DFT results

| Formula | Symmetry | Theory | Long-wavelength refractive index | Clamped-ion dielectric permittivity ε(∞) | n at 589 nm | Static electronic birefringence | Birefringence at a wavelength of 589 nm | Abbe value | lab value |
|---|---|---|---|---|---|---|---|---|---|
| KH2PO4 | P2/c | r2SCAN shifted to the HSE06 gap | 1.49 | 2.22 | 1.50 | 0.059 | 0.061 | 85 | KH2PO4 (I-42d): electronic permittivity 2.16 (single crystal, at 500 nm, along c, square of index near 500 nm, not long-wavelength limit), size of the birefringence 0.04; KH2PO4 (tetragonal, I-42d): refractive index 1.51 (298 K) |